DFT results

1. amorphous Al2O3 with 7.2 OH per nm², N atom (bonded to 2 H and C, and to Al of the surface) of intact adsorbed BuNH2, coverage 0.90 per nm²: r2SCAN ΔSCF on r2SCAN+rVV10 geometries (remark: one small patch, and a learned potential made the glass; the surface is metastable, as it has a lower form) core-level N 1s binding energy (from the vacuum level of the adsorbate-free surface, calibrated to one measured line) 406.02 eV
2. pristine Ru(0001), N atom (bonded to 2 C and Zr) of intact adsorbed Zr(NMe2)4, coverage 0.99 per nm²: PBEsol ΔSCF on r2SCAN+rVV10 geometries (remark: its lab check passed, but had no case like this; the hole is probably overscreened in this small cell; a charge-transfer final state, so the main line may lie higher) core-level N 1s binding energy (from the Fermi level, calibrated to one measured line) 398.01 eV
3. clean (10-10)-oriented AlN surface, surface N atom (bonded to 2 Al, and to C of the adsorbate; 0.1 Å above the adsorbate-free surface's top heavy atom) beside reacted CF2 (split into CF (on Al and N) and F (on Al)), coverage 1.08 per nm²: PBEsol ΔSCF on r2SCAN+rVV10 geometries (remark: its lab check passed, but had no case like this; other products may be lower) core-level N 1s binding energy (from the vacuum level of the adsorbate-free surface, calibrated to one measured line) 402.78 eV, core-level N 1s binding-energy shift (relative to the substrate's own line) 1.43 eV
4. bare TiN(100), N atom (bonded to 3 Si, and to Ti of the surface) of intact adsorbed trisilylamine, coverage 0.86 per nm²: PBEsol ΔSCF on r2SCAN+rVV10 geometries (remark: its lab check passed, but had no case like this; at best metastable, as a reacted form is lower) core-level N 1s binding energy (from the Fermi level, calibrated to one measured line) 399.08 eV, core-level N 1s binding-energy shift (relative to the substrate's own line) 1.65 eV
5. clean (001) face of TiSi2 in the C54 structure, N atom (bonded to 2 H and N, and to Ti of the surface) of intact adsorbed N2H4, coverage 0.64 per nm²: r2SCAN ΔSCF on r2SCAN+rVV10 geometries (remark: its lab check passed, but had no case like this; the thin slab distorts; the surface is metastable, as it has a lower form) core-level N 1s binding energy (from the Fermi level, calibrated to one measured line) 401.17 eV
6. amorphous Al2O3 on amorphous InGaZnO4, added N atom (bonded to 1 Al at 1.78 Å, 1 Ga at 1.89 Å and 1 In at 2.12 Å; 0.1 Å into the amorphous InGaZnO4 from the interface) at an O vacancy with added N (charge -1; 0.1 Å into the amorphous InGaZnO4 from the interface) in a stack: PBEsol ΔSCF on HSE06 geometries (remark: atoms' shifts narrowly missed their lab check; one small model of the interface; includes a wider rearrangement of the stack) core-level N 1s binding energy (from the valence band maximum of amorphous InGaZnO4, calibrated to one measured line) 394.34 eV
7. (101) surface of α-cristobalite SiO2 with a single-silanol density of 4.9 nm⁻², N atom (in C16H36MgN4; bonded to 2 C and Mg; one of 2 alike) of reacted bis(N,N'-diisopropylacetamidinato)magnesium (turned into C16H36MgN4 (with H2 from the slab, on O)), coverage 0.61 per nm²: r2SCAN ΔSCF on r2SCAN+rVV10 geometries (remark: its lab check passed, but had no case like this; other products may be lower) core-level N 1s binding energy (from the vacuum level of the adsorbate-free surface, calibrated to one measured line) 404.11 eV
8. clean anatase TiO2(101) surface, N atom (in C6H18HfN3; bonded to 2 C and Hf, and to Ti of the surface; one of 2 alike) of the adsorbed product of the step Hf(NMe2)4 → Hf(NMe2)3* + NMe2*, coverage 0.86 per nm²: HSE06 ΔSCF on r2SCAN+rVV10 geometries (remark: its lab check passed, but had no case like this; the product may have lower forms) core-level N 1s binding energy (from the vacuum level of the adsorbate-free surface, calibrated to one measured line) 403.58 eV
9. β-Si3N4 (0001) with surface densities of 6.0 nm⁻² for NH2 and 6.0 nm⁻² for NH, surface N atom (bonded to 2 H and 2 Si; donating 2 H bonds to N; 1.4 Å below the adsorbate-free surface's top heavy atom) beside intact adsorbed TiI4, coverage 0.67 per nm²: r2SCAN ΔSCF on r2SCAN+rVV10 geometries (remark: its lab check passed, but had no case like this; a bond of the surface opens) core-level N 1s binding energy (from the vacuum level of the adsorbate-free surface, calibrated to one measured line) 403.05 eV, core-level N 1s binding-energy shift (relative to the substrate's own line) 2.63 eV, initial-state part of the N 1s shift (relative to the substrate's own line) 2.19 eV, final-state (screening) part of the N 1s shift (relative to the substrate's own line) 0.44 eV
10. bare θ-TaN(0001), ending in Ta: RPBE ΔSCF on r2SCAN+rVV10 geometries (remark: its lab check passed, but had no case like this) core-level N 1s binding energy (interior line, in the bulk, from the Fermi level, calibrated to one measured line) 398.02 eV
11. gaseous N,N'-dimethylacetamidine (HMe-amd), N atom (bonded to H and 2 C), isolated molecule: HSE06 ΔSCF on r2SCAN+rVV10 geometries core-level N 1s binding energy (from the vacuum level, calibrated to one measured line) 405.13 eV, core-level N 1s binding-energy shift (relative to N bonded to 3 H in gaseous NH3) -0.39 eV
12. hydroxylated monoclinic ZrO2(-111), with 4.5 bridging OH per nm², N atom (bonded to 2 H and C, and to Zr of the surface; donating an H bond to O) of intact adsorbed aniline, coverage 0.75 per nm²: PBEsol ΔSCF on r2SCAN+rVV10 geometries (remark: its lab check passed, but had no case like this; a bond of the surface opens) core-level N 1s binding energy (from the vacuum level of the adsorbate-free surface, calibrated to one measured line) 404.39 eV
13. monoclinic HfO2(010) sandwiched between TiN(001) electrodes, N atom (bonded to 5 Ti at 2.06 to 2.15 Å and 1 Y at 2.87 Å; bonded to the added Y; in the electrode's outer plane) at Y on Hf's site (2.8 Å into the monoclinic HfO2(010) from the electrode's outer plane) in a stack: PBEsol ΔSCF on r2SCAN geometries (remark: atoms' shifts narrowly missed their lab check; one small model of the interface; the stack has a lower, rebuilt form) core-level N 1s binding energy (from the Fermi level, calibrated to one measured line) 397.04 eV, core-level N 1s binding-energy shift (relative to the mean line inside the electrode without the defect) -0.22 eV, initial-state part of the N 1s shift (relative to the mean line inside the electrode without the defect) -0.19 eV, final-state (screening) part of the N 1s shift (relative to the mean line inside the electrode without the defect) -0.03 eV
14. bare Mo(110), N atom (in C10H24MoN3; bonded to 2 C and Mo) of reacted Mo(NtBu)2(NMe2)2 (split into C10H24MoN3 (on Mo) and C2H6N (on Mo)), coverage 0.65 per nm²: r2SCAN ΔSCF on r2SCAN+rVV10 geometries (remark: its lab check passed, but had no case like this; other products may be lower) core-level N 1s binding energy (from the Fermi level, calibrated to one measured line) 398.00 eV
15. gaseous nitrogen trifluoride (NF3), N atom (bonded to 3 F), isolated molecule: PBEsol ΔSCF on r2SCAN+rVV10 geometries core-level N 1s binding energy (from the vacuum level, calibrated to one measured line) 414.13 eV, core-level N 1s binding-energy shift (relative to N bonded to 3 H in gaseous NH3) 8.61 eV
16. bare monoclinic-phase HfO2 (-111) substrate, N atom (bonded to 2 C and Hf, and to Hf of the surface; N-C 1.46 to 1.48 Å, N-Hf 2.34 Å, N-surface Hf 2.38 Å) of intact adsorbed HfCp(NMe2)3, coverage 0.76 per nm²: HSE06 ΔSCF on r2SCAN+rVV10 geometries (remark: its lab check passed, but had no case like this) core-level N 1s binding energy (from the vacuum level of the adsorbate-free surface, calibrated to one measured line) 403.34 eV
17. pristine Ir(111), N atom (in C2H6NSi; bonded to 2 C and Si) of reacted SiH3(NMe2) (split into C2H6NSi (on Ir) and 3 × H (on Ir)), coverage 0.98 per nm²: r2SCAN ΔSCF on r2SCAN+rVV10 geometries (remark: its lab check passed, but had no case like this; other products may be lower) core-level N 1s binding energy (from the Fermi level, calibrated to one measured line) 398.59 eV
18. amorphous Al2O3 between TaN(001) electrodes with 4.8 more O per nm², mean line of the regular N atoms inside the electrode in a stack: PBEsol ΔSCF on r2SCAN geometries (remark: one small model of the interface; the stack has a lower, rebuilt form) core-level N 1s binding energy (from the Fermi level, calibrated to one measured line) 398.43 eV
19. bare Si(100) p(2×2) surface with tilted dimers, N atom (in C4H13N2Si; bonded to 2 C and Si) of reacted SiH(NMe2)3 (split into C4H13N2Si (on Si) and C2H6N (on Si)), coverage 0.85 per nm²: HSE06 ΔSCF on r2SCAN+rVV10 geometries (remark: its lab check passed, but had no case like this; other products may be lower) core-level N 1s binding energy (from the vacuum level of the adsorbate-free surface, calibrated to one measured line) 404.22 eV
20. gaseous isocyanic acid (HNCO), N atom (bonded to H and C), isolated molecule: r2SCAN ΔSCF on r2SCAN+rVV10 geometries core-level N 1s binding energy (from the vacuum level, calibrated to one measured line) 406.45 eV, core-level N 1s binding-energy shift (relative to N bonded to 3 H in gaseous NH3) 0.93 eV, initial-state part of the N 1s shift (relative to N bonded to 3 H in gaseous NH3) 1.42 eV, final-state (screening) part of the N 1s shift (relative to N bonded to 3 H in gaseous NH3) -0.49 eV
21. bare NiAl(110), N atom (bonded to 2 H and C, and to Al of the surface) of intact adsorbed aniline, coverage 1.08 per nm²: PBEsol ΔSCF on r2SCAN+rVV10 geometries (remark: its lab check passed, but had no case like this) core-level N 1s binding energy (from the Fermi level, calibrated to one measured line) 400.50 eV
22. adsorbate-free (111) surface of CoSi2 with Si/Co/Si as its top three atomic layers, N atom (bonded to 2 C and Si, and to Si of the surface; one of 2 alike) of intact adsorbed SiMe2(NMe2)2, coverage 0.91 per nm²: RPBE ΔSCF on r2SCAN+rVV10 geometries (remark: its lab check passed, but had no case like this) core-level N 1s binding energy (from the Fermi level, calibrated to one measured line) 400.08 eV
23. clean (10-10)-oriented GaN surface, surface N atom (bonded to 3 Ga, and to Hf of the adsorbate; 0.2 Å above the adsorbate-free surface's top heavy atom) beside the adsorbed product of the step Hf(NMe2)4 → Hf(NMe2)3* + NMe2*, coverage 1.01 per nm²: PBEsol ΔSCF on r2SCAN+rVV10 geometries (remark: its lab check passed, but had no case like this; the product may have lower forms) core-level N 1s binding energy (from the vacuum level of the adsorbate-free surface, calibrated to one measured line) 402.21 eV, core-level N 1s binding-energy shift (relative to the substrate's own line) 0.13 eV
24. adsorbate-free wurtzite-type ZnO(10-10), N atom (in C9H24HfN3; bonded to 2 C and Hf, and to Zn of the surface; one of 2 alike) of the adsorbed product of the step Hf(NEtMe)4 → Hf(NEtMe)3* + NEtMe*, coverage 0.75 per nm²: r2SCAN ΔSCF on r2SCAN+rVV10 geometries (remark: its lab check passed, but had no case like this; the product may have lower forms) core-level N 1s binding energy (from the vacuum level of the adsorbate-free surface, calibrated to one measured line) 403.46 eV
25. TiN(001)/monoclinic ZrO2(010)/TiN(001) capacitor with excess oxygen (5.5 atoms/nm²), N atom (bonded to 5 Ti at 2.07 to 2.13 Å; 2.2 Å into the electrode from the electrode's outer plane) in a stack: r2SCAN ΔSCF (remark: atoms' shifts narrowly missed their lab check; one small model of the interface) core-level N 1s binding energy (from the Fermi level, calibrated to one measured line) 396.81 eV, core-level N 1s binding-energy shift (relative to the mean line inside the electrode) -0.37 eV
26. gaseous nitrous oxide (N2O), N atom (bonded to N and O), isolated molecule: RPBE ΔSCF on r2SCAN+rVV10 geometries core-level N 1s binding energy (from the vacuum level, calibrated to one measured line) 412.19 eV, core-level N 1s binding-energy shift (relative to N bonded to 3 H in gaseous NH3) 6.67 eV
27. gaseous pentakis(dimethylamido)tantalum (Ta(NMe2)5), N atom (bonded to 2 C and Ta; N-C 1.45 Å, N-Ta 1.98 Å), isolated molecule: r2SCAN ΔSCF on r2SCAN+rVV10 geometries (remark: its lab check passed, but lacked some of these elements) core-level N 1s binding energy (from the vacuum level, calibrated to one measured line) 403.32 eV, core-level N 1s binding-energy shift (relative to N bonded to 3 H in gaseous NH3) -2.20 eV, initial-state part of the N 1s shift (relative to N bonded to 3 H in gaseous NH3) 0.24 eV, final-state (screening) part of the N 1s shift (relative to N bonded to 3 H in gaseous NH3) -2.44 eV
28. bare, unpassivated amorphous InGaZnO4, N atom (bonded to 3 C and In) of intact adsorbed (3-dimethylaminopropyl)dimethylindium, coverage 0.86 per nm²: PBEsol ΔSCF on r2SCAN+rVV10 geometries (remark: its lab check passed, but had no case like this; one small patch, and a learned potential made the glass; partly dissociated, with a bond stretched by over 18%; at best metastable, as a reacted form is lower) core-level N 1s binding energy (from the vacuum level of the adsorbate-free surface, calibrated to one measured line) 406.71 eV
29. amorphous Al2O3 capacitor with TiN(001) electrodes and 5.2 excess O atoms per nm², mean line of the regular N atoms inside the electrode in a stack: PBEsol ΔSCF on r2SCAN geometries (remark: one small model of the interface; the stack has a lower, rebuilt form) core-level N 1s binding energy (from the Fermi level, calibrated to one measured line) 397.50 eV
30. bare (010) surface of NiSi (space group Pnma, b < a and b < c), N atom (bonded to O, and to Si and Ni of the surface) of intact adsorbed NO, coverage 0.89 per nm²: PBEsol ΔSCF on r2SCAN+rVV10 geometries (remark: its lab check passed, but had no case like this; the thin slab distorts; the surface is metastable, as it has a lower form; at best metastable, as a reacted form is lower) core-level N 1s binding energy (from the Fermi level, calibrated to one measured line) 398.19 eV